Sr2Pd6InSb in C2/m | DFT-r2SCAN | interband imaginary permittivity ε″ at 3 eV 9.8 | interband imaginary permittivity ε″ at 5 eV 3.8
YCu4 in I4/mmm | DFT-r2SCAN | interband imaginary permittivity ε″ at 3 eV 9.2 | interband imaginary permittivity ε″ at 5 eV 6.7